amorphous SiO2 with 4.1 OH per nm², gain peak (mostly the O-H stretch of hydrogen-bonded OH bonded to Si; the higher in wavenumber of 2 such) in the infrared difference spectrum (after less before, reacting groups only, field normal to the surface, 20 cm-1 line width) of the step O-H* + SiMe3(OMe) → O-SiMe2(OMe)* + CH4, 1.5 nm² cell by r2SCAN+rVV10 (remark: such values missed their lab check in r2SCAN+rVV10; one small patch, and a learned potential made the glass; the product may have lower forms) -> vibrational frequency in the harmonic approximation 3476 cm⁻¹